Computed values

Zn$_2$STe in P3m1, biaxial ε$_∥$ = +2.4%, (11$\bar{2}$0) plane / r2SCAN+SOC / theoretical E$_g$ 0.24 eV; vs measured: unstrained ZnS0.5Te0.5 (alloy): band gap 2.36 eV
Pt2NiCuAl2 in R3m / HSE06 / theoretical E$_g$ 0.00 eV
In$_3$Al$_3$NP$_5$ in P3m1, +1% uniaxial deformation along [1$\bar{1}$00] / PBEsol / softest optical mode frequency at q = 0 (negative if unstable) 36.82 cm-1
SrBO3 in P1 / DD-PBE0+SOC / theoretical minimum direct band gap 8.325 eV